Computed values

## As1 Se3 Te1 [P2_1/m, no. 11]
Meep, on r2SCAN+rVV10 results
wire grid polarizer contrast ratio at 193 nm: 8.7 dB
wire-grid polarizer transmittance at 193 nm: 21 %